Calculated properties

Crystal; Symmetry; System; Functional; Remark; Result
Li2BaMnV2O8; P-3; neutral Li interstitial, 42-atom cell; N12; doubtful: the moment doesn't fit the electron count, so bands are partly filled on this k-mesh; "net spin moment of the cell 15.74 μB; largest spin moment on one atom 4.353 μB"
Y2Sc2Ge2N(100) surface; I4/mmm; 10.6-Å-thick slab; HSE06; doubtful: it includes the strain energy of another functional's geometry; surface energy 1.47 J/m²
HfZrSn(100) surface; P4/nmm; 4.1-Å-thick slab; N12; -; density of states within about 0.2 eV of the Fermi level 1.402 states/eV per atom
magnesium peroxide (MgO2); Pa-3; Br replacing O, substituted fraction x = 1/32; rSCAN; -; "net spin moment of the cell 1 μB; largest spin moment on one atom 0.527 μB"
SnPtO4(110) surface; I41md; 4.6-Å-thick slab; MACE-MPA-0 (machine-learned potential); -; surface energy 1.22 J/m²
Mn4Ir3PtSn4; P-43m; -; PET-OMat-S (machine-learned potential); not the ground state; bulk modulus 108 GPa
NiIn2Te4; I-4; neutral antisite Ni on the In sublattice (site 1 of 2), 35 atoms per supercell; r2SCAN; -; density of states within about 0.4 eV of the Fermi level 0.744 states/eV per atom
Ta5Mo(010) surface; Cmmm; 6.9-Å-thick slab; HISS; -; theoretical band gap 0.00 eV
TaNb2C2; R-3m; vanadium replacing Nb, substituted fraction x = 1/14; r2SCAN; -; "lattice constant a 3.143 Å; lattice constant c 22.39 Å; mean distance from the doped site to its 3 nearest neighbours 2.067 Å; change in volume per atom -0.909 %"
PdNi3B2(110) surface; Fmm2; 5.6-Å-thick slab; PBEsol; -; theoretical band gap 0.00 eV
Ta2Re4W; C2/m; -; HISS+SOC; -; density of states within about 0.4 eV of the Fermi level 0.448 states/eV per atom
Sc2Zn3Si; Fmmm; neutral vacancy on the Si sublattice, 36 atoms per supercell; HSE06; -; density of states within about 0.4 eV of the Fermi level 0.445 states/eV per atom
BaCaAu2As2(11-20) surface; P-3m1; 8.9-Å-thick slab; HSE06; -; electron affinity 3.14 eV
Y3C; Immm; (010) surface, 7.4 Å film; r2SCAN; -; work function 2.64 eV
SrSnTeO6(11-20) surface; P312; 10.7-Å-thick slab; HISS+SOC; -; theoretical band gap 4.40 eV
RhB; P63/mmc; (10-10) surface, 11.6 Å film; LDA; -; density of states within about 0.2 eV of the Fermi level 0.207 states/eV per atom
Al2AsSb; I-42d; -; r2SCAN; -; formation energy -0.43 eV per atom
KCuSe; P63/mmc; P replacing Se, substituted fraction x = 1/8; PET-OMat-S (machine-learned potential); -; substitution energy 1.18 eV
RbKAg2Te2(11-20) surface; P-3m1; 11.8-Å-thick slab; HSE12s; -; theoretical band gap 2.05 eV
ScRu4Sn6(001) surface; I-42m; 9.8-Å-thick slab; r2SCAN+D3(BJ); -; work function 4.78 eV
InAl8; I4/mmm; -; PBEsol; -; lowest optical phonon at the zone centre (negative if imaginary) 83.58 cm⁻¹
TaRh3(0001) surface; P63/mmc; 6.6-Å-thick slab; r2SCAN; -; surface energy 2.64 J/m²
Ge3Ga2Si31; Cm; pair in the close arrangement; SevenNet-l3i5 (machine-learned potential); -; interaction energy of the pair (negative for attraction) 0.162 eV
CrCo3Te4Br4; P1; -; r2SCAN+rVV10; doubtful: the gap is so narrow that the bands may be inverted; hole mass (harmonic mean over directions) 1.525 m_e
C3N; Cmmm; neutral vacancy on the N sublattice, 32 atoms per supercell; LDA; -; theoretical gap between filled and empty levels 0.034 eV
Nb7Mo(100) surface; I4/mmm; 9.2-Å-thick slab; HSE06; -; theoretical band gap 0.00 eV
MgZn2S2Te; P3m1; -; HSE06; -; "theoretical widest gap near the Fermi level 1.529 eV; theoretical gap between filled and empty levels 1.529 eV"
Pt2NiAg(11-20) surface; R-3m; 6.8-Å-thick slab; HSE06; -; theoretical band gap 0.00 eV
ZrPd2O6; P-31m; (11-20) surface, 5.1 Å film; r2SCAN+D3(BJ); -; ionization potential 7.07 eV
BaCaAg2SeTeF2; Imm2; -; HSE06; -; mean distance from Ca to its 4 nearest neighbours 2.344 Å
Nb5Al3(101) surface; I4/mcm; 6.8-Å-thick slab; vdW-DF3-opt2; -; density of states within about 0.2 eV of the Fermi level 0.906 states/eV per atom
Ti3Ni2Si4; C2/m; Ag replacing Ni, substituted fraction x = 1/8; r2SCAN; -; "lattice constant a 9.378 Å; lattice constant b 3.841 Å; lattice constant c 7.405 Å; mean distance from the doped site to its 4 nearest neighbours 2.405 Å; change in volume per atom 1.881 %"